According to vdW-DF, MgSc<sub>2</sub>Se in R-3m, No. 166 has an electronic density of states near the Fermi level (within about 0.2 eV) of 0.859 states/eV per atom and a mean magnitude of the group velocity on the Fermi surface of 2.861 10⁵ m/s.

At the DFT (PBEsol) level, MgZr<sub>4</sub>Ag in P4/mmm, No. 123 (remark: doubtful) shows an electron-phonon coupling constant λ of 0.712.